First-principles data

bare tungsten(110), reaction HfCl4 → HfCl3* + Cl* at a full inhibitor layer of acetone (bound by acetone → C3H5O* + ½ H2; 4.7 per nm²), 1.48 nm² supercell
functional: rev-vdW-DF2//r2SCAN+rVV10
remark: not checked against measurements; the top may be a constrained point on the way into the layer
energy of the transition state with respect to the separated reactants: -0.06 eV
increase in TS energy caused by the inhibitor, relative to the uninhibited surface, each at its best site: 2.56 eV

a-SiO2 (4.1 OH/nm²), reaction O-[C3H9Si]* + Cu(hfac)2 → O-Cu(hfac)* + [C3H9Si]hfac (Cu(hfac)2 = bis(hexafluoroacetylacetonato)copper) at a full inhibitor layer of (dimethylamino)trimethylsilane (bound by SiMe3(NMe2) + H* → SiC3H9* + C2H7N; 2.8 per nm²), 1.45 nm² supercell
functional: r2SCAN+rVV10
remark: not checked against measurements; one patch of a glass that a learned potential made; the slab has a lower form
energy of the transition state with respect to the separated reactants: 1.73 eV
reaction energy before product desorption, relative to the separated reactants: 0.87 eV
reaction energy including product desorption, relative to the separated reactants: 0.89 eV

bare ruthenium(0001), reaction RuO4 → RuO3* + O* at a full inhibitor layer of octylphosphonic acid (bound by OctPO3H2 → PC8H18O3* + ½ H2; 5.7 per nm²), less one molecule per cell,, 1.57 nm² supercell
functional: r2SCAN+rVV10
remark: not checked against measurements; a structure isn't fully relaxed; from a constrained structure, not a true saddle; other bonds change too; the reference layer relaxed to a lower form; the top may be a constrained point on the way into the layer
energy of the transition state with respect to the separated reactants: -1.07 eV
increase in TS energy caused by the inhibitor, relative to the uninhibited surface, each at its best site: 4.19 eV

clean TiN(100) surface, reaction [C4H7O2]* + Ru(EtCp)2 → EtCp* + [C4H7O2]Ru(EtCp)* (Ru(EtCp)2 = bis(ethylcyclopentadienyl)ruthenium) at a full inhibitor layer of butanoic acid (bound by nPrCOOH → C4H7O2* + ½ H2; 5.6 per nm²), 1.78 nm² supercell
functional: r2SCAN+rVV10
remark: not checked against measurements; from a constrained structure, not a true saddle
energy of the transition state with respect to the separated reactants: 7.34 eV
barrier height measured from the adsorbed state: 7.96 eV

bare Cu(111), reaction Mo(PhEt)2 → C16H19Mo* + H* (by C-H scission; Mo(PhEt)2 = bis(ethylbenzene)molybdenum), 1.48 nm² cell
functional: optB88-vdW//r2SCAN+rVV10
remark: r2SCAN+rVV10 missed its lab check on barriers; a structure isn't fully relaxed; the path was followed in a higher electronic state; the saddle may be that of another motion
energy of the transition state with respect to the separated reactants: 0.01 eV

unpassivated a-HfO2 slab without adsorbates, reaction [C6H6N]* + Ru(tmm)(CO)3 → [C6H6N]Ru(tmm)(CO)2* + CO (Ru(tmm)(CO)3 = tricarbonyl(trimethylenemethane)ruthenium) at a full inhibitor layer of aniline (bound by aniline → C6H6N* + H*; 1.7 per nm²), 1.19 nm² supercell
functional: ωB97M-V//r2SCAN+rVV10
remark: not checked against measurements; an unconfirmed saddle; one patch of a glass that a learned potential made
energy of the transition state with respect to the separated reactants: 1.26 eV
barrier height measured from the adsorbed state: 2.10 eV